With DFT (r2SCAN), we obtain for La2CF [R-3m] a bulk elastic modulus of 81 GPa.

With r²SCAN+rVV10, we obtain for barium bromoiodide [Pnma] a bulk elastic modulus of 30 GPa.

With r²SCAN+U, we obtain for SnVO(PO4) [P-1] a bulk elastic modulus of 81 GPa.

Calculations on orthorhombic barium germanate with DFT (r2SCAN) yield a bulk elastic modulus of 56 GPa.